Relaxed structures from a DFT study of the etch step *OH + *OH → *O + H2O(g) (H2O forming from OH and a neighbouring OH; once the site has reacted with 2 HBr) on bare anatase TiO2(101)

They can include metastable forms, forms that only their symmetry keeps from distorting, and reference structures, such as a clean host or a free molecule. Many lattices were held, and may come from another functional. Learned potentials proposed many of the starting structures, and made any amorphous part.

A slab (2 Br, 2 H, 96 O and 48 Ti atoms), relaxed in r2SCAN+rVV10 with the first 36 atoms held:
148
Lattice="11.3252 0 0 0 10.2475 0 0 0 27.5" pbc="T T F"
O 3.773 1.525 6
O 7.548 1.525 6
O 11.323 1.525 6
O 1.885 6.649 6
O 5.661 6.649 6
O 9.436 6.649 6
O 1.886 3.627 6.66
O 5.661 3.627 6.66
O 9.436 3.627 6.66
O 3.773 8.751 6.66
O 7.548 8.751 6.66
O 11.323 8.751 6.66
Ti 3.774 3.12 6.878
Ti 7.549 3.12 6.878
Ti 11.324 3.12 6.878
Ti 1.886 8.243 6.878
Ti 5.661 8.243 6.878
Ti 9.436 8.243 6.878
Ti 3.773 0.345 7.408
Ti 7.548 0.345 7.408
Ti 11.323 0.345 7.408
O 3.773 5.083 7.402
O 7.548 5.083 7.402
O 11.323 5.083 7.402
Ti 1.885 5.469 7.408
Ti 5.66 5.469 7.408
Ti 9.435 5.469 7.408
O 1.886 10.207 7.402
O 5.661 10.207 7.402
O 9.436 10.207 7.402
O 3.773 2.171 8.378
O 7.549 2.171 8.378
O 11.324 2.171 8.378
O 1.886 7.295 8.378
O 5.661 7.295 8.378
O 9.436 7.295 8.378
O 1.889 5.043 9.451
O 5.662 5.036 9.462
O 9.434 5.043 9.451
O 3.773 10.166 9.453
O 7.551 10.166 9.454
O 11.323 10.161 9.463
Ti 11.321 1.642 10.313
Ti 3.776 1.673 10.32
Ti 7.552 1.671 10.321
Ti 1.886 6.807 10.308
Ti 5.663 6.781 10.306
Ti 9.438 6.797 10.319
O 1.886 2.07 10.37
O 5.662 2.072 10.372
O 9.437 2.069 10.373
O 0 7.195 10.377
O 3.776 7.193 10.373
O 7.546 7.193 10.375
O -0.001 3.568 10.939
O 7.549 3.564 10.949
O 1.889 8.688 10.946
O 5.662 8.689 10.94
O 9.436 8.689 10.949
O 3.775 3.563 10.95
Ti 1.877 3.939 10.982
Ti 5.663 3.931 11.028
Ti 9.444 3.949 10.991
Ti 3.78 9.075 10.994
Ti 7.544 9.074 10.997
Ti 11.322 9.061 11.051
O 3.786 0.62 11.846
O 7.535 0.62 11.847
O 1.878 5.743 11.841
O 5.66 5.731 11.846
O 9.444 5.741 11.842
O 0.001 0.614 11.85
O 1.894 3.545 12.954
O 5.665 3.528 13.01
O 9.433 3.544 12.954
O 0.001 8.657 12.998
O 3.77 8.672 12.958
O 7.556 8.672 12.959
Ti 3.779 0.214 13.808
Ti 7.557 0.216 13.81
Ti 11.316 0.157 13.808
Ti 5.665 5.316 13.764
Ti 9.437 5.34 13.802
Ti 1.88 5.371 13.755
O 1.887 0.595 13.858
O 5.664 0.601 13.902
O 9.437 0.596 13.853
O 0.001 5.716 13.889
O 3.775 5.721 13.853
O 7.545 5.717 13.855
O 0.004 2.092 14.418
O 5.663 7.22 14.398
O 3.777 2.078 14.472
O 7.55 2.078 14.482
Ti 1.87 2.463 14.456
Ti 9.45 2.487 14.479
O 1.889 7.205 14.463
O 9.434 7.204 14.458
Ti 3.788 7.607 14.48
Ti 7.541 7.608 14.483
Ti 5.662 2.445 14.619
Ti 11.318 7.574 14.655
O 1.896 4.261 15.328
O 9.424 4.253 15.332
O 3.767 9.376 15.34
O 7.554 9.373 15.341
O 5.655 4.286 15.371
O 11.315 9.389 15.372
O 1.869 2.048 16.439
O 9.493 2.029 16.417
O 3.843 7.159 16.423
O 7.509 7.15 16.426
O 11.313 7.155 16.531
O 5.653 2.083 16.583
Ti 1.854 3.997 17.218
Ti 5.655 3.895 17.262
O 11.323 4.29 17.343
O 1.864 9.401 17.346
Ti 9.425 3.885 17.356
O 3.774 4.264 17.367
O 7.542 4.27 17.354
Ti 11.296 8.909 17.399
Ti 3.758 9.001 17.362
Ti 7.581 8.995 17.363
O 5.652 9.425 17.394
O 9.445 9.361 17.381
Ti 1.853 1.03 17.878
Ti 9.465 1.104 17.927
Ti 3.802 6.229 17.934
Ti 7.536 6.225 17.943
O 1.917 5.739 18.039
O 3.713 0.603 18.095
O 7.587 0.598 18.073
O 9.402 5.719 18.135
O 0 0.582 18.179
Ti 5.675 0.925 18.213
O 5.662 5.699 18.189
Ti 11.299 6.151 18.305
O 1.814 2.745 18.839
O 9.426 2.712 18.774
O 3.74 7.844 18.778
O 7.554 7.841 18.783
O 5.668 2.806 18.903
O 11.317 7.867 18.888
H 1.266 3.114 19.562
H 5.697 3.006 19.844
Br 0.138 5.081 20.536
Br 5.664 0.288 20.564

A slab (2 Br, 2 H, 96 O and 48 Ti atoms), relaxed in r2SCAN+rVV10 with the first 36 atoms held:
148
Lattice="11.3252 0 0 0 10.2475 0 0 0 27.5" pbc="T T F"
O 3.773 1.525 6
O 7.548 1.525 6
O 11.323 1.525 6
O 1.885 6.649 6
O 5.661 6.649 6
O 9.436 6.649 6
O 1.886 3.627 6.66
O 5.661 3.627 6.66
O 9.436 3.627 6.66
O 3.773 8.751 6.66
O 7.548 8.751 6.66
O 11.323 8.751 6.66
Ti 3.774 3.12 6.878
Ti 7.549 3.12 6.878
Ti 11.324 3.12 6.878
Ti 1.886 8.243 6.878
Ti 5.661 8.243 6.878
Ti 9.436 8.243 6.878
Ti 3.773 0.345 7.408
Ti 7.548 0.345 7.408
Ti 11.323 0.345 7.408
O 3.773 5.083 7.402
O 7.548 5.083 7.402
O 11.323 5.083 7.402
Ti 1.885 5.469 7.408
Ti 5.66 5.469 7.408
Ti 9.435 5.469 7.408
O 1.886 10.207 7.402
O 5.661 10.207 7.402
O 9.436 10.207 7.402
O 3.773 2.171 8.378
O 7.549 2.171 8.378
O 11.324 2.171 8.378
O 1.886 7.295 8.378
O 5.661 7.295 8.378
O 9.436 7.295 8.378
O 1.886 5.047 9.448
O 5.661 5.047 9.449
O 9.436 5.049 9.451
O 3.774 10.161 9.452
O 7.551 10.158 9.47
O 11.321 10.158 9.469
Ti 7.555 1.64 10.316
Ti 11.317 1.64 10.315
Ti 3.774 1.675 10.32
Ti 1.883 6.81 10.307
Ti 5.666 6.81 10.307
Ti 9.437 6.799 10.32
O 1.884 2.068 10.367
O 5.663 2.068 10.367
O 9.436 2.063 10.374
O -0.001 7.199 10.38
O 3.774 7.199 10.371
O 7.548 7.199 10.38
O 3.774 3.564 10.935
O 7.55 3.568 10.928
O 11.322 3.568 10.928
Ti 1.874 3.936 10.973
Ti 5.672 3.936 10.974
Ti 9.436 3.945 10.986
O 1.887 8.689 10.958
O 5.661 8.689 10.958
O 9.437 8.688 10.97
Ti 3.774 9.081 10.996
Ti 7.552 9.065 11.065
Ti 11.321 9.065 11.065
O 3.774 0.617 11.841
O 1.88 5.744 11.839
O 5.668 5.744 11.84
O 9.436 5.744 11.846
O 0.001 0.617 11.857
O 7.545 0.617 11.858
O 1.88 3.547 12.946
O 5.668 3.547 12.946
O 9.437 3.548 12.943
O 3.774 8.669 12.969
O 7.553 8.659 13.014
O 11.32 8.66 13.013
Ti 1.877 5.375 13.746
Ti 5.673 5.376 13.747
Ti 3.774 0.209 13.815
Ti 7.561 0.156 13.823
Ti 11.311 0.155 13.822
Ti 9.438 5.348 13.795
O 1.883 0.587 13.862
O 5.665 0.587 13.863
O 9.436 0.583 13.86
O 0.001 5.724 13.894
O 3.773 5.736 13.852
O 7.546 5.724 13.895
O 0.002 2.087 14.433
O 3.774 2.085 14.412
O 7.546 2.087 14.433
Ti 1.868 2.461 14.441
Ti 5.674 2.462 14.442
Ti 9.434 2.48 14.461
O 1.886 7.212 14.456
O 5.661 7.211 14.456
O 9.436 7.201 14.499
Ti 3.773 7.617 14.496
Ti 7.553 7.579 14.676
Ti 11.319 7.578 14.677
O 9.436 4.242 15.318
O 1.902 4.253 15.32
O 5.644 4.253 15.32
O 3.773 9.393 15.359
O 7.557 9.397 15.396
O 11.315 9.397 15.396
O 1.917 2.03 16.44
O 5.632 2.03 16.441
O 9.436 2.016 16.403
O 3.775 7.181 16.438
O 0.017 7.172 16.543
O 7.529 7.173 16.545
Ti 1.861 3.977 17.204
Ti 5.689 3.977 17.206
Ti 9.438 3.892 17.322
O 0.004 4.272 17.331
O 7.542 4.272 17.329
O 3.773 4.231 17.373
Ti 7.577 8.925 17.422
Ti 11.293 8.927 17.422
Ti 3.772 8.985 17.401
O 1.889 9.414 17.403
O 5.657 9.412 17.407
O 9.435 9.365 17.449
Ti 1.866 1.036 17.893
Ti 5.681 1.036 17.894
Ti 9.435 1.112 17.923
Ti 3.773 6.211 17.927
O 1.912 5.72 18.034
O 5.634 5.719 18.038
O 0.004 0.613 18.145
O 7.541 0.613 18.146
O 9.436 5.733 18.089
O 3.773 0.611 18.169
Ti 7.565 6.152 18.309
Ti 11.306 6.152 18.307
O 1.806 2.74 18.846
O 5.741 2.74 18.846
O 9.436 2.722 18.754
O 3.768 7.817 18.803
O 0.001 7.871 18.897
O 7.545 7.87 18.9
H 1.249 3.121 19.557
H 6.298 3.12 19.558
Br 0.128 5.081 20.524
Br 7.429 5.069 20.522

A slab (2 Br, 2 H, 96 O and 48 Ti atoms), relaxed in r2SCAN+rVV10 with the first 36 atoms held:
148
Lattice="11.3252 0 0 0 10.2475 0 0 0 27.5" pbc="T T F"
O 3.773 1.525 6
O 7.548 1.525 6
O 11.323 1.525 6
O 1.885 6.649 6
O 5.661 6.649 6
O 9.436 6.649 6
O 1.886 3.627 6.66
O 5.661 3.627 6.66
O 9.436 3.627 6.66
O 3.773 8.751 6.66
O 7.548 8.751 6.66
O 11.323 8.751 6.66
Ti 3.774 3.12 6.878
Ti 7.549 3.12 6.878
Ti 11.324 3.12 6.878
Ti 1.886 8.243 6.878
Ti 5.661 8.243 6.878
Ti 9.436 8.243 6.878
Ti 3.773 0.345 7.408
Ti 7.548 0.345 7.408
Ti 11.323 0.345 7.408
O 3.773 5.083 7.402
O 7.548 5.083 7.402
O 11.323 5.083 7.402
Ti 1.885 5.469 7.408
Ti 5.66 5.469 7.408
Ti 9.435 5.469 7.408
O 1.886 10.207 7.402
O 5.661 10.207 7.402
O 9.436 10.207 7.402
O 3.773 2.171 8.378
O 7.549 2.171 8.378
O 11.324 2.171 8.378
O 1.886 7.295 8.378
O 5.661 7.295 8.378
O 9.436 7.295 8.378
O 5.662 5.043 9.449
O 3.772 10.165 9.45
O 1.884 5.044 9.451
O 9.436 5.039 9.464
O 7.55 10.167 9.454
O 11.324 10.163 9.469
Ti 11.321 1.644 10.316
Ti 3.775 1.676 10.319
Ti 7.55 1.673 10.32
Ti 1.883 6.809 10.309
Ti 5.664 6.802 10.318
Ti 9.437 6.778 10.303
O 1.884 2.072 10.37
O 5.661 2.073 10.369
O 9.438 2.069 10.377
O 3.772 7.199 10.369
O 7.552 7.196 10.375
O 11.322 7.195 10.38
O 3.772 3.566 10.947
O 7.55 3.565 10.948
O 11.323 3.567 10.944
O 5.662 8.692 10.945
O 9.437 8.69 10.949
Ti 1.876 3.941 10.983
Ti 9.444 3.926 11.039
Ti 5.663 3.954 10.988
O 1.884 8.69 10.95
Ti 3.774 9.078 10.991
Ti 7.558 9.076 10.999
Ti 11.315 9.062 11.055
O 3.772 0.618 11.839
O 7.559 0.623 11.847
O 1.881 5.745 11.841
O 5.658 5.743 11.836
O 9.445 5.739 11.849
O 11.315 0.621 11.862
O 1.867 3.548 12.958
O 9.442 3.534 13.001
O 5.671 3.55 12.956
O 3.766 8.672 12.96
O 7.558 8.677 12.963
O 11.321 8.665 13.003
Ti 3.782 0.217 13.805
Ti 7.547 0.222 13.811
Ti 11.317 0.174 13.816
Ti 5.664 5.347 13.799
Ti 9.438 5.324 13.757
Ti 1.881 5.379 13.756
O 3.77 5.734 13.85
O 1.88 0.604 13.862
O 5.663 0.603 13.855
O 9.439 0.604 13.904
O 7.553 5.728 13.851
O 11.323 5.722 13.888
O 3.774 2.097 14.406
O 5.662 7.223 14.414
O 0 2.085 14.501
O 7.546 2.086 14.472
Ti 1.878 2.472 14.46
Ti 5.661 2.504 14.485
O 1.885 7.211 14.466
O 9.435 7.214 14.458
Ti 3.779 7.623 14.488
Ti 7.559 7.615 14.487
Ti 9.444 2.441 14.631
Ti 11.308 7.578 14.638
O 1.903 4.271 15.328
O 5.656 4.267 15.336
O 3.771 9.389 15.342
O 7.55 9.384 15.345
O 9.426 4.288 15.351
O 11.322 9.388 15.376
O 5.609 2.037 16.432
O 1.963 2.061 16.445
O 3.822 7.162 16.438
O 7.513 7.163 16.431
O 11.307 7.17 16.531
O 9.409 2.102 16.566
Ti 9.423 3.946 17.237
Ti 1.853 4.007 17.22
O 0.003 4.324 17.309
Ti 5.655 3.87 17.381
O 3.775 4.27 17.368
O 7.536 4.284 17.352
Ti 3.79 8.983 17.391
Ti 7.527 9.013 17.368
Ti 11.32 8.956 17.379
O 1.893 9.412 17.357
O 5.644 9.384 17.371
O 9.438 9.434 17.414
Ti 1.885 1.042 17.88
Ti 5.644 1.105 17.94
Ti 3.8 6.218 17.943
Ti 7.532 6.24 17.948
O 0.041 0.629 18.077
O 7.509 0.611 18.087
O 1.913 5.738 18.076
O 9.4 5.746 18.123
O 3.759 0.583 18.184
Ti 9.438 0.966 18.222
O 5.66 5.703 18.19
Ti 11.295 6.194 18.262
O 5.663 2.708 18.799
O 1.812 2.757 18.834
O 3.764 7.829 18.804
O 7.536 7.856 18.788
O 9.49 2.861 18.865
O 0.013 7.894 18.868
H 1.306 3.133 19.584
H 9.778 3.207 19.727
Br 0.039 5.017 20.524
Br 9.462 0.352 20.564

A slab (2 Br, 2 H, 96 O and 48 Ti atoms), relaxed in r2SCAN+rVV10 with the first 36 atoms held:
148
Lattice="11.3252 0 0 0 10.2475 0 0 0 27.5" pbc="T T F"
O 3.773 1.525 6
O 7.548 1.525 6
O 11.323 1.525 6
O 1.885 6.649 6
O 5.661 6.649 6
O 9.436 6.649 6
O 1.886 3.627 6.66
O 5.661 3.627 6.66
O 9.436 3.627 6.66
O 3.773 8.751 6.66
O 7.548 8.751 6.66
O 11.323 8.751 6.66
Ti 3.774 3.12 6.878
Ti 7.549 3.12 6.878
Ti 11.324 3.12 6.878
Ti 1.886 8.243 6.878
Ti 5.661 8.243 6.878
Ti 9.436 8.243 6.878
Ti 3.773 0.345 7.408
Ti 7.548 0.345 7.408
Ti 11.323 0.345 7.408
O 3.773 5.083 7.402
O 7.548 5.083 7.402
O 11.323 5.083 7.402
Ti 1.885 5.469 7.408
Ti 5.66 5.469 7.408
Ti 9.435 5.469 7.408
O 1.886 10.207 7.402
O 5.661 10.207 7.402
O 9.436 10.207 7.402
O 3.773 2.171 8.378
O 7.549 2.171 8.378
O 11.324 2.171 8.378
O 1.886 7.295 8.378
O 5.661 7.295 8.378
O 9.436 7.295 8.378
O 3.771 10.166 9.45
O 1.884 5.043 9.453
O 5.663 5.042 9.45
O 9.436 5.036 9.458
O 0 10.164 9.469
O 7.548 10.168 9.454
Ti 0.004 1.644 10.316
Ti 3.772 1.675 10.32
Ti 7.545 1.675 10.32
Ti 1.885 6.797 10.32
Ti 5.659 6.8 10.319
Ti 9.438 6.797 10.294
O 1.884 2.071 10.374
O 5.662 2.075 10.369
O 9.438 2.072 10.367
O 3.772 7.199 10.368
O 7.552 7.195 10.375
O 11.32 7.194 10.381
O 11.323 3.568 10.946
O 5.663 8.693 10.944
O 9.436 8.688 10.943
O 3.773 3.566 10.951
O 7.551 3.565 10.951
Ti 9.446 3.922 11.007
Ti 1.879 3.951 10.997
Ti 5.66 3.955 10.993
O 1.883 8.691 10.95
Ti 3.771 9.078 10.993
Ti 7.552 9.077 10.997
Ti 11.321 9.063 11.056
O 3.776 0.618 11.838
O 7.563 0.626 11.848
O 1.883 5.744 11.844
O 5.654 5.742 11.837
O 9.444 5.733 11.838
O 11.31 0.623 11.861
O 1.865 3.548 12.963
O 5.678 3.549 12.964
O 9.443 3.524 13.007
O 3.764 8.674 12.958
O 7.558 8.68 12.957
O 11.316 8.667 12.998
Ti 9.441 5.36 13.718
Ti 0.009 0.172 13.816
Ti 3.77 0.218 13.807
Ti 7.541 0.225 13.81
Ti 1.884 5.341 13.808
Ti 5.659 5.342 13.805
O 7.553 5.733 13.836
O 1.88 0.603 13.857
O 5.665 0.608 13.855
O 9.44 0.613 13.907
O 3.772 5.719 13.863
O 11.317 5.719 13.882
O 3.774 2.101 14.402
O 5.658 7.224 14.404
O 7.552 2.08 14.507
O 11.32 2.085 14.511
Ti 1.88 2.493 14.493
Ti 5.658 2.501 14.495
O 1.885 7.21 14.451
O 9.435 7.212 14.455
Ti 3.771 7.621 14.487
Ti 7.55 7.611 14.476
Ti 9.451 2.444 14.581
Ti 11.32 7.574 14.635
O 1.88 4.259 15.346
O 5.684 4.269 15.349
O 9.409 4.307 15.339
O 3.773 9.383 15.339
O 7.554 9.38 15.336
O 0.009 9.382 15.37
O 1.959 2.028 16.426
O 5.581 2.037 16.434
O 3.798 7.144 16.433
O 7.485 7.157 16.412
O 0.018 7.153 16.519
O 9.446 2.141 16.648
Ti 9.445 4.006 17.15
Ti 7.487 9.004 17.347
Ti 1.877 3.88 17.374
Ti 5.662 3.86 17.393
O 3.781 4.244 17.387
O 7.55 4.253 17.421
O 11.307 4.266 17.394
Ti 0.077 8.923 17.371
Ti 3.772 8.957 17.397
O 1.912 9.358 17.372
O 5.645 9.366 17.351
O 9.454 9.409 17.373
Ti 1.923 1.101 17.936
Ti 5.645 1.088 17.931
Ti 3.776 6.194 17.939
Ti 7.527 6.241 17.934
O 7.513 0.606 18.03
O 9.404 5.789 18.045
O 0.055 0.609 18.079
Ti 9.493 0.846 18.108
O 1.91 5.713 18.121
O 3.781 0.553 18.19
O 5.657 5.692 18.175
Ti 11.321 6.179 18.272
O 1.874 2.703 18.788
O 5.706 2.684 18.809
O 3.781 7.803 18.806
O 7.528 7.853 18.773
O 0.034 7.888 18.865
O 9.454 3.047 19.101
H 8.651 3.014 19.646
H 10.158 3.485 19.679
Br 9.366 0.345 20.499
Br 11.216 5.139 20.569
